{"compound": "Sc₃O₃(AsO₄)", "space_group": "R3m", "method": "r²SCAN", "2p orbital population per O atom (occupied states)": 5.0, "occupied O 2p band center relative to the valence band maximum [eV]": -1.82}
{"compound": "La6Mg2CoN", "space_group": "I4/m", "method": "r²SCAN", "2p orbital population per N atom (occupied states)": 3.9, "barycentre of the filled part of the N 2p band referenced to the Fermi energy [eV]": -3.26}
{"compound": "Zr6AgAs2", "space_group": "P-62m", "method": "r²SCAN", "4p orbital population per As atom (occupied states)": 3.8, "barycentre of the filled part of the As 4p band referenced to the Fermi energy [eV]": -3.80}
{"compound": "Cu₂ZnSiSe₂S₂", "space_group": "C2", "method": "r²SCAN", "3d orbital population per Cu atom (occupied states)": 9.8, "occupied Cu 3d band center relative to the valence band maximum [eV]": -1.88, "3d orbital population per Zn atom (occupied states)": 10, "occupied Zn 3d band center relative to the valence band maximum [eV]": -7.52, "3p orbital population per Si atom (occupied states)": 2.2, "4p orbital population per Se atom (occupied states)": 4.8}
{"compound": "Y₈SnGe₃Te₄", "space_group": "R3̄m", "method": "r2SCAN+rVV10", "5p orbital population per Te atom (occupied states)": 4.6, "barycentre of the filled part of the Te 5p band referenced to the Fermi energy [eV]": -3.46}
{"compound": "strontium tellurite", "space_group": "Pnma", "method": "r²SCAN", "5s orbital population per Te atom (occupied states)": 1.3, "occupied Te 5s band center relative to the valence band maximum [eV]": -8.02, "5p orbital population per Te atom (occupied states)": 2.0, "occupied Te 5p band center relative to the valence band maximum [eV]": -4.11, "2p orbital population per O atom (occupied states)": 5.1, "occupied O 2p band center relative to the valence band maximum [eV]": -2.39}
{"compound": "Sr2ScGaS5", "space_group": "Cmc21", "method": "r²SCAN", "3d orbital population per Sc atom (occupied states)": 1.6, "4s orbital population per Ga atom (occupied states)": 1.0, "occupied Ga 4s band center relative to the valence band maximum [eV]": -7.48, "4p orbital population per Ga atom (occupied states)": 1.7, "3p orbital population per S atom (occupied states)": 5.0, "occupied S 3p band center relative to the valence band maximum [eV]": -1.76}
{"compound": "CuPtO2", "space_group": "Pmna", "method": "r2SCAN+U", "3d orbital population per Cu atom (occupied states)": 9.3, "occupied Cu 3d band center relative to the valence band maximum [eV]": -4.32, "5d orbital population per Pt atom (occupied states)": 8.3, "occupied Pt 5d band center relative to the valence band maximum [eV]": -2.29, "2p orbital population per O atom (occupied states)": 5.0, "occupied O 2p band center relative to the valence band maximum [eV]": -5.08}
{"compound": "C7H14CdN2O11P2", "space_group": "P-1", "method": "r2SCAN+rVV10", "2p orbital population per C atom (occupied states)": 2.5, "occupied C 2p band center relative to the valence band maximum [eV]": -5.42, "3p orbital population per P atom (occupied states)": 1.3, "occupied P 3p band center relative to the valence band maximum [eV]": -5.92, "2p orbital population per O atom (occupied states)": 5.0, "occupied O 2p band center relative to the valence band maximum [eV]": -3.76}
{"compound": "Zr₂I₃Br₃", "space_group": "P6̄2m", "method": "r2SCAN+rVV10", "4d orbital population per Zr atom (occupied states)": 2.8, "5p orbital population per I atom (occupied states)": 5.2, "occupied I 5p band center relative to the valence band maximum [eV]": -3.75, "4p orbital population per Br atom (occupied states)": 5.3, "occupied Br 4p band center relative to the valence band maximum [eV]": -4.80}
{"compound": "Zn2PI", "space_group": "I-42d", "method": "r2SCAN+rVV10", "3d orbital population per Zn atom (occupied states)": 10, "occupied Zn 3d band center relative to the valence band maximum [eV]": -6.52, "3p orbital population per P atom (occupied states)": 4.7, "occupied P 3p band center relative to the valence band maximum [eV]": -2.00, "5p orbital population per I atom (occupied states)": 5.6, "occupied I 5p band center relative to the valence band maximum [eV]": -2.88}
{"compound": "intermetallic Sc₆TcTl₂", "space_group": "P6̄2m", "method": "r²SCAN", "3d orbital population per Sc atom (occupied states)": 1.8, "barycentre of the filled part of the Sc 3d band referenced to the Fermi energy [eV]": -1.42, "4d orbital population per Tc atom (occupied states)": 6.5, "barycentre of the filled part of the Tc 4d band referenced to the Fermi energy [eV]": -1.97, "6s orbital population per Tl atom (occupied states)": 1.4, "barycentre of the filled part of the Tl 6s band referenced to the Fermi energy [eV]": -7.13}
{"compound": "Sn₃TeSe₆", "space_group": "P2₁/m", "method": "r2SCAN+rVV10", "4p orbital population per Se atom (occupied states)": 4.4, "barycentre of the filled part of the Se 4p band referenced to the Fermi energy [eV]": -3.03}
{"compound": "ZrTiNi₂Cu₂Al₂", "space_group": "P4̄m2", "method": "r²SCAN", "3d orbital population per Cu atom (occupied states)": 9.7, "barycentre of the filled part of the Cu 3d band referenced to the Fermi energy [eV]": -3.64, "3p orbital population per Al atom (occupied states)": 2.7, "barycentre of the filled part of the Al 3p band referenced to the Fermi energy [eV]": -3.22}
{"compound": "LaAuAl5", "space_group": "P4/mmm", "method": "r²SCAN", "3p orbital population per Al atom (occupied states)": 2.0, "barycentre of the filled part of the Al 3p band referenced to the Fermi energy [eV]": -3.67}
{"compound": "Y₂SiO₄S", "space_group": "Pbcm", "method": "r²SCAN", "4d orbital population per Y atom (occupied states)": 1.3, "occupied Y 4d band center relative to the valence band maximum [eV]": -4.79, "3p orbital population per Si atom (occupied states)": 0.9, "occupied Si 3p band center relative to the valence band maximum [eV]": -6.83, "2p orbital population per O atom (occupied states)": 5.0, "occupied O 2p band center relative to the valence band maximum [eV]": -5.24}
{"compound": "potassium indium oxide (K₆InO₄)", "space_group": "P6₃mc", "method": "r²SCAN", "2p orbital population per O atom (occupied states)": 5.2, "barycentre of the filled part of the O 2p band referenced to the Fermi energy [eV]": -4.09}
{"compound": "barium strontium copper telluride (BaSrCuTe₃)", "space_group": "Cmcm", "method": "r2SCAN+rVV10", "5p orbital population per Te atom (occupied states)": 5.1, "barycentre of the filled part of the Te 5p band referenced to the Fermi energy [eV]": -1.80}
{"compound": "intermetallic Mg₂Pd₂Au", "space_group": "C2/m", "method": "r²SCAN", "4d orbital population per Pd atom (occupied states)": 9.6, "barycentre of the filled part of the Pd 4d band referenced to the Fermi energy [eV]": -2.67, "5d orbital population per Au atom (occupied states)": 9.8, "barycentre of the filled part of the Au 5d band referenced to the Fermi energy [eV]": -4.90}
{"compound": "tungsten molybdenum cobalt phosphide (WMoCo₂P₄)", "space_group": "P6̄m2", "method": "r²SCAN", "5d orbital population per W atom (occupied states)": 5.2, "barycentre of the filled part of the W 5d band referenced to the Fermi energy [eV]": -3.60, "4d orbital population per Mo atom (occupied states)": 5.5, "barycentre of the filled part of the Mo 4d band referenced to the Fermi energy [eV]": -3.30, "3d orbital population per Co atom (occupied states)": 8.0, "barycentre of the filled part of the Co 3d band referenced to the Fermi energy [eV]": -2.32}
{"compound": "lithium thallium neptunium telluride (LiTl₄Np₃Te₈)", "space_group": "R3̄m", "method": "r2SCAN+rVV10", "5s orbital population per Te atom (occupied states)": 1.7, "barycentre of the filled part of the Te 5s band referenced to the Fermi energy [eV]": -10.40, "5p orbital population per Te atom (occupied states)": 4.4, "barycentre of the filled part of the Te 5p band referenced to the Fermi energy [eV]": -1.89}
{"compound": "intermetallic Zr₅Ga₂Bi", "space_group": "I4/mcm", "method": "r²SCAN", "6s orbital population per Bi atom (occupied states)": 1.5, "barycentre of the filled part of the Bi 6s band referenced to the Fermi energy [eV]": -11.75, "6p orbital population per Bi atom (occupied states)": 3.6, "barycentre of the filled part of the Bi 6p band referenced to the Fermi energy [eV]": -3.46}
{"compound": "intermetallic Ti₄Zn₅Al₂", "space_group": "P2/m", "method": "r²SCAN", "3d orbital population per Ti atom (occupied states)": 3.1, "barycentre of the filled part of the Ti 3d band referenced to the Fermi energy [eV]": -1.43, "3d orbital population per Zn atom (occupied states)": 9.9, "barycentre of the filled part of the Zn 3d band referenced to the Fermi energy [eV]": -7.34, "3p orbital population per Al atom (occupied states)": 2.7, "barycentre of the filled part of the Al 3p band referenced to the Fermi energy [eV]": -3.38}
{"compound": "neptunium vanadium oxide (NpV₂O₆)", "space_group": "C2/m", "method": "r2SCAN+U", "6d orbital population per Np atom (occupied states)": 1.3, "occupied Np 6d band center relative to the valence band maximum [eV]": -4.76, "5f orbital population per Np atom (occupied states)": 3.7, "occupied Np 5f band center relative to the valence band maximum [eV]": -1.49, "3d orbital population per V atom (occupied states)": 2.9, "occupied V 3d band center relative to the valence band maximum [eV]": -3.69}